Task: estimate the PBEsol result for AlGa2InSe6 (Cm).
Answer: calculated band gap 0.5 eV

Q: What does r²SCAN give for Co2Sr (Fd-3m) (at the lattice parameters of SrRh2)?
A: The calculated band gap is 0.0 eV.